First-principles data

Task: estimate the Boltzmann equation in r²SCAN+U result for Ba2CuUO6 in I4/m, tetragonal (temperature: 300).
Answer: mean fractional phonon linewidth ⟨Γ/ω⟩ at room temperature from r²SCAN+U 3.9 % and relative contribution of phonon coherences to the lattice thermal conductivity at room temperature (BTE, r2SCAN+U) 15.71 %

Task: estimate the Boltzmann equation in r²SCAN+U result for Ca3VO4 in I4/mmm, tetragonal (temperature: 300).
Answer: mean fractional phonon linewidth ⟨Γ/ω⟩ at room temperature from r²SCAN+U 1.5 % and relative contribution of phonon coherences to the lattice thermal conductivity at room temperature (BTE, r2SCAN+U) 2.25 %

Q: What does Boltzmann equation in r²SCAN+U give for La2Cu2O5 in C2/c, monoclinic (temperature: 300)?
A: The mean fractional phonon linewidth ⟨Γ/ω⟩ at room temperature from r²SCAN+U is 4.9 % and the relative contribution of phonon coherences to the lattice thermal conductivity at room temperature (BTE, r2SCAN+U) is 40.74 %.

Task: estimate the Boltzmann equation in r²SCAN+U result for AgPb2Cu2V3O12 in I41/a (temperature: 300).
Answer: mean fractional phonon linewidth ⟨Γ/ω⟩ at room temperature from r²SCAN+U 7.4 % and relative coherence contribution to the lattice thermal conductivity at room temperature (r2SCAN+U) 79 %

Q: What does Boltzmann equation in r²SCAN+U give for CsTlNi2Cr3O12 in P2_13, cubic (temperature: 300)?
A: The mean fractional phonon linewidth ⟨Γ/ω⟩ at room temperature from r²SCAN+U is 9.7 %.

Q: What does Boltzmann equation in r²SCAN+U give for Cs5Tl3Ni8Cr12O48 in R3 (temperature: 300)?
A: The mean fractional phonon linewidth ⟨Γ/ω⟩ at room temperature from r²SCAN+U is 6.2 % and the relative coherence contribution to the lattice thermal conductivity at room temperature (r2SCAN+U) is 71 %.

Task: estimate the Boltzmann equation in r²SCAN+U result for cupromolybdite (Cu3Mo2O9) (temperature: 300).
Answer: mean fractional phonon linewidth ⟨Γ/ω⟩ at room temperature from r²SCAN+U 13.2 %

Task: estimate the Boltzmann equation in r²SCAN+U result for Mg2Ni3O5 in P21/m (temperature: 300).
Answer: mean fractional phonon linewidth ⟨Γ/ω⟩ at room temperature from r²SCAN+U 1.3 % and relative contribution of phonon coherences to the lattice thermal conductivity at room temperature (BTE, r2SCAN+U) 10.95 %

Task: estimate the Boltzmann equation in r²SCAN+U result for KMoO2 in R-3m, rhombohedral (temperature: 300).
Answer: mean fractional phonon linewidth ⟨Γ/ω⟩ at room temperature from r²SCAN+U 1.2 % and relative contribution of phonon coherences to the lattice thermal conductivity at room temperature (BTE, r2SCAN+U) 1.26 %

Task: estimate the Boltzmann equation in r²SCAN+U result for KFePtO4 in P2/m, monoclinic (temperature: 300).
Answer: mean fractional phonon linewidth ⟨Γ/ω⟩ at room temperature from r²SCAN+U 1.9 % and relative contribution of phonon coherences to the lattice thermal conductivity at room temperature (BTE, r2SCAN+U) 1.81 %

Task: estimate the Boltzmann equation in r²SCAN+U result for Cu3Ta7O19 in P6_3/m, hexagonal (temperature: 300).
Answer: mean fractional phonon linewidth ⟨Γ/ω⟩ at room temperature from r²SCAN+U 20.2 %

Task: estimate the Boltzmann equation in r²SCAN+U result for Ni5O8 in P2/m (temperature: 300).
Answer: mean fractional phonon linewidth ⟨Γ/ω⟩ at room temperature from r²SCAN+U 0.7 % and relative contribution of phonon coherences to the lattice thermal conductivity at room temperature (BTE, r2SCAN+U) 1.81 %

Task: estimate the Boltzmann equation in r²SCAN+U result for BaCu2O4 in Pnma (temperature: 300).
Answer: mean fractional phonon linewidth ⟨Γ/ω⟩ at room temperature from r²SCAN+U 1.8 % and relative contribution of phonon coherences to the lattice thermal conductivity at room temperature (BTE, r2SCAN+U) 7.14 %

Q: What does Boltzmann equation in r²SCAN+U give for TaVO4 in I4_1/a, tetragonal (temperature: 300)?
A: The mean fractional phonon linewidth ⟨Γ/ω⟩ at room temperature from r²SCAN+U is 2.0 %.

Task: estimate the Boltzmann equation in r²SCAN+U result for W2O5 in Pba2, orthorhombic (temperature: 300).
Answer: mean fractional phonon linewidth ⟨Γ/ω⟩ at room temperature from r²SCAN+U 1.5 % and relative contribution of phonon coherences to the lattice thermal conductivity at room temperature (BTE, r2SCAN+U) 2.71 %

Q: What does Boltzmann equation in r²SCAN+U give for Na2Ni5CoO12 in P2/m, monoclinic (temperature: 300)?
A: The mean fractional phonon linewidth ⟨Γ/ω⟩ at room temperature from r²SCAN+U is 1.1 % and the relative contribution of phonon coherences to the lattice thermal conductivity at room temperature (BTE, r2SCAN+U) is 3.95 %.

Task: estimate the Boltzmann equation in r²SCAN+U result for ZnFeO2 in P-4m2, tetragonal (temperature: 300).
Answer: mean fractional phonon linewidth ⟨Γ/ω⟩ at room temperature from r²SCAN+U 2.6 % and relative contribution of phonon coherences to the lattice thermal conductivity at room temperature (BTE, r2SCAN+U) 1.86 %

Task: estimate the Boltzmann equation in r²SCAN+U result for Lu2Mo2O7 in I4_1/a, tetragonal (temperature: 300).
Answer: mean fractional phonon linewidth ⟨Γ/ω⟩ at room temperature from r²SCAN+U 22.8 %

Task: estimate the Boltzmann equation in r²SCAN+U result for Sr2AgCu2V3O12 in I41/a (temperature: 300).
Answer: mean fractional phonon linewidth ⟨Γ/ω⟩ at room temperature from r²SCAN+U 4.9 % and relative coherence contribution to the lattice thermal conductivity at room temperature (r2SCAN+U) 64 %

Task: estimate the Boltzmann equation in r²SCAN+U result for ZnNi3O2(SeO3)2 in R-3m (temperature: 300).
Answer: mean fractional phonon linewidth ⟨Γ/ω⟩ at room temperature from r²SCAN+U 1.9 % and relative contribution of phonon coherences to the lattice thermal conductivity at room temperature (BTE, r2SCAN+U) 3.96 %

Task: estimate the Boltzmann equation in r²SCAN+U result for CaAgNiReO6 in P2_1, monoclinic (temperature: 300).
Answer: mean fractional phonon linewidth ⟨Γ/ω⟩ at room temperature from r²SCAN+U 2.6 % and relative coherence contribution to the lattice thermal conductivity at room temperature (r2SCAN+U) 13 %

Q: What does Boltzmann equation in r²SCAN+U give for NaCuO2 in Pmmn, orthorhombic (temperature: 300)?
A: The mean fractional phonon linewidth ⟨Γ/ω⟩ at room temperature from r²SCAN+U is 4.3 % and the relative contribution of phonon coherences to the lattice thermal conductivity at room temperature (BTE, r2SCAN+U) is 8.77 %.

Q: What does Boltzmann equation in r²SCAN+U give for Ni3O4 in Cmmm, orthorhombic (temperature: 300)?
A: The mean fractional phonon linewidth ⟨Γ/ω⟩ at room temperature from r²SCAN+U is 1.1 % and the relative contribution of phonon coherences to the lattice thermal conductivity at room temperature (BTE, r2SCAN+U) is 1.06 %.

Task: estimate the Boltzmann equation in r²SCAN+U result for VF2 in Pmn2_1, orthorhombic (temperature: 300).
Answer: mean fractional phonon linewidth ⟨Γ/ω⟩ at room temperature from r²SCAN+U 1.4 % and relative contribution of phonon coherences to the lattice thermal conductivity at room temperature (BTE, r2SCAN+U) 6.00 %